First-principles data

Compound & Space group & Case & Functional & Remark & Result \\
\hline
amorphous InGaZnO$_4$ & - & O atom (bonded to 1 In, 1 Ga and 1 Zn; 2.91 Å from the defect) at interstitial H (charge -1; as H on metal; nearest metals Zn at 1.7 Å, In at 1.9 Å, Zn at 2.6 Å, Zn at 3.4 Å and Ga at 3.4 Å) & LAK on r2SCAN geometries & such values missed their lab check; a learned potential made the glass; usually not the lowest form at this charge & C_Q (e²qQ/h) of ¹⁷O 3.81 MHz \\
tetragonal dimolybdenum nitride & I4$_1$/amd & vacancy-mediated Ni diffusion, substituting for Mo, as a complex with a vacant Mo site & PBEsol on r2SCAN geometries & not checked against measurements; the host's order may not be its lowest; the perfect host can distort, which makes this less sure; may not be converged with the cell's size & solute–vacancy binding enthalpy at 0 K (positive when the pair is bound) -0.09 eV \\
the gas-phase ion-pair formation e⁻ + NiOF → NiF⁺ + O⁻ + e⁻ & - & - & ωB97M-V//ωB97X-D3(BJ) & not checked against measurements; unsure, as CCSD(T) disagrees & thermochemical threshold E$_{th}$(0 K) 11.42 eV \\
aq. reaction producing SiH$_2$F(OH) + SiH(SiH$_3$)$_3$ from HF + Si(SiH$_3$)$_3$(SiH$_2$OH) & - & un-ionized molecules at 1 M in pure water, without explicit solvation & DLPNO-CCSD(T)/CBS//B3LYP-D4 plus ωB97M-V/SMD solvation & checked against only a few measurements; the continuum hydrates HF too weakly & reaction free energy at 25 °C -133.6 kJ/mol \\
neutral Na atom interacting with a neutral P atom in vacuum & - & lowest state found, E(AB) − E(A) − E(B) & scalar-relativistic MP2 & not checked against measurements & E$_{int}$ at R = 2.4 Å -0.900 eV \\
Sb-substituted polar orthorhombic Hf$_{0.5}$Zr$_{0.5}$O$_2$ with Sb on 12.5% of cation sites and 3.12% of the O sites vacant to compensate it & - & fully relaxed, one Hf$_{14}$Zr$_{14}$Sb$_4$O$_{62}$ special quasirandom structure (SQS), single-domain, x_1 along the long axis and x_3 along P, with P referenced to fluorite & r2SCAN+rVV10 & not checked against measurements & C44 80 GPa; C55 51 GPa; C66 99 GPa \\
gas-phase reaction AlEt3(NH2Me) → AlEt3 + MeNH2 & - & - & PBE0-D3(BJ) & - & length of the Al-N bond to the dissociating ligand before dissociation 2.061 Å; total bond order to the leaving ligand (Wiberg-Mayer analysis) 0.41; inverse compliance constant of the breaking bond 106 N/m; sum of Bader atomic charges over the leaving ligand in the reactant 0.02 e; vertical bond dissociation energy, electronic energy only 150 kJ/mol \\
carbon at a Σ7 (321)[-111] symmetrical tilt grain boundary in face-centered cubic copper & - & interstitial solute, areal density 1.05 nm⁻² & LAK + Landauer transport & the same calculation in r2SCAN missed its lab check on pure metals' clean boundaries; may not be converged & solute contribution to the specific grain boundary resistance 0.12 fΩ m²; areal resistance 0.282 fΩ m²; mean electron reflection probability 24.4 %; conductance per area from the Landauer formula 0.8634 ×10¹⁵ S/m² \\
a 4-atom Mo cluster on Ti(0001) & - & lowest form found, unreacted with the surface & GGA-PBEsol & the same calculation in r2SCAN+rVV10 missed its lab check; includes a change of the slab's own moment; rests on an intact structure that is metastable against reacting with the surface; the program warned about an electronic state; the slab's magnetism may be an artefact & cluster binding energy per atom vs. separated adatoms on the surface (positive = bound) 0.58 eV; adatom detachment energy (one atom, final state an isolated adatom) 0.93 eV \\
Ru(0001), with a quarter layer of O in hcp hollows (2×2) & - & surface Ru atom (bonded to H and 9 Ru; 1.2 Å below the adsorbate-free surface's top heavy atom) beside intact adsorbed SiMe4, coverage 0.99 per nm² & PBEsol ΔSCF on r2SCAN+rVV10 geometries & its lab check passed, but had no case like this & Ru 3d5/2 XPS peak position on a Fermi-referenced binding-energy scale calibrated with one measured line 279.64 eV; binding energy offset of the ruthenium 3d5/2 photoemission peak from the substrate's own peak -0.35 eV \\
NbCl5 adsorbed on α-cristobalite SiO2(101) with 2.4 OSiMe3 and 2.4 OH per nm² & - & coverage 0.61 per nm², intact & HSE06-D3//r2SCAN+rVV10 & not checked against measurements; distant slab atoms move, so it may depend on the cell's size; one of several forms of this termination & adsorption energy (negative if bound) -0.91 eV \\
gas-phase reaction GaMe2(NiPr2) → GaMe2 + NiPr2 & - & - & r2SCAN-D4//PBE0-D3(BJ) & not checked against measurements & reaction enthalpy for bond cleavage at 298 K 300.5 kJ/mol \\